Simulation summary

compound; space group; system; theory; remark; result
Ag(100)|MgO|NiO at −0.6% strain; -; -; PBE+U; -; "work function 3.70 eV; ordering energy 63.7 meV; film's stress -0.813 N/m; work of separation 0.332 J/m²"
SrSnS2; P21/m; -; r2SCAN+rVV10; -; energy of formation -1.46 eV per atom
Zr5Al2C3; R-3m; -; DFT (r2SCAN); -; "density 5.48 g/cm³; energy above competing phases 30 meV/atom; cohesive energy 6.66 eV/atom; states at Fermi level 0.26 per eV per atom"
WY₂O₆; #113; -; hybrid DFT (HSE06); -; computed band gap 4.58 eV
AlZnFe₃B₃; #63; -; DFT (r2SCAN); the magnetic order is undecided; "largest atomic moment 1.61 μB; magnetisation 0.68 T; size of the spin polarisation at Fermi level 54 %; lead of parallel spins over the best other order 1.9 meV per magnetic atom"
HfNI; R-3m; (0001) surface; r2SCAN+D4; -; ionization potential 5.31 eV
Rh₄BaCsGe₄; #123; -; DFT (r2SCAN); -; computed band gap 0.00 eV
InCa₆SbO₂; #225; -; DFT (r2SCAN); -; computed band gap 0.00 eV
Cu₂Gd; #74; -; DFT (r2SCAN); -; "density 8.78 g/cm³; cohesive energy 4.14 eV/atom; states at Fermi level 0.66 per eV per atom"
antiperovskite SnCa₃O(100) surface; -; -; r2SCAN+rVV10; may be polar; surface energy 1.20 J/m²
ThSnI6; P-31c; Te on I's site; the study of a defect (r2SCAN+rVV10, against HSE06's band edges, with one trapped carrier's self-interaction removed); -; defect's formation energy in mid-gap, under the growth that favours it 0.72 eV
TlRh₃B₂; #160; -; r2SCAN+rVV10; -; net moment 0.00 μB per atom
InTe; Fm-3m; (111) surface; DFT-PBE; -; surface energy 0.22 J/m²
ErNiSi2; Cmcm; -; DFT (r2SCAN); 4f levels left out; computed band gap 0.00 eV
Pt₂EuK₂; #164; -; DFT-PBE; -; "largest atomic moment 6.61 μB; magnetisation 0.00 T; size of the spin polarisation at Fermi level 0.0 %; lead of parallel spins over the best other order 0.0 meV per magnetic atom"
Lu3InSe5; P21/m; -; r2SCAN+rVV10; -; "density 7.10 g/cm³; energy above competing phases 44 meV/atom; cohesive energy 5.10 eV/atom"
V_O3 (threefold site) adjacent to Ta and Al in HfO₂ with Δμ(O) = −3 eV; -; -; VASP (HSE06 single points, Freysoldt); -; "depth of the first electron 1.73 eV; correlation energy U 0.0733 eV; binding energy 0.857 eV"
L12 Ni₃Si; -; -; DFT-PBE; -; net moment 0.00 μB per atom
fourfold O beside Ti and Mg in Y2O3 at Δμ(O) = −4 eV; -; -; our DFT code (r2SCAN, Freysoldt); -; optical depth of the first electron 1.97 eV
GaPt₃Rh₂; #193; -; DFT-PBEsol; -; "density 16.54 g/cm³; states at Fermi level 1.38 per eV per atom"
Tl in Cu at 253 °C and −0.8 GPa; -; -; PBEsol energies in the five-frequency model; positive pressure is hydrostatic tension; activation energy of the solute's diffusion 1.81 eV
CdCuTi₂; #129; -; DFT (r2SCAN); -; "density 6.86 g/cm³; energy above competing phases 6 meV/atom; cohesive energy 3.68 eV/atom; states at Fermi level 0.49 per eV per atom"
WS2, doped with 10^20 cm⁻³ Ta, grown at 900 °C with anion share 0; -; -; our DFT code (r2SCAN); an upper limit; log10 of the compensating charge per cm³ 12
Ta2CSb2; P-3m1; -; DFT (r2SCAN); -; net moment 0.00 μB per atom
La3InCl3; Pm-3m; -; r2SCAN+rVV10; -; energy of formation -1.79 eV per atom
Ir₂KSiB(001) surface; #107; alternate slab termination; DFT (r2SCAN); -; surface energy 0.63 J/m²
HO–Si–Si–NH₂ surface dimer under −1% strain; -; -; Quantum ESPRESSO (PBE, equivalent core); -; "Si 2p shift of the left atom 0.95 eV; Si 2p shift of the right atom 0.64 eV"
Sc₆LiK₅Cl₁₂F₁₂; #4; -; DFT (r2SCAN); -; bulk modulus 22 GPa
RuFeTiSi; #216; -; TASK; -; computed excess of the least direct gap over the band gap in TASK 0.05 eV
ThAl4C4; I4/m; (120) surface; r2SCAN+rVV10; may be polar; surface energy 2.13 J/m²
Ba4CuTa3O12; Cm; -; DFT (r2SCAN); -; energy of formation -3.04 eV per atom
Pd₂ThGe₂; #139; -; DFT (r2SCAN); -; net moment 0.00 μB per atom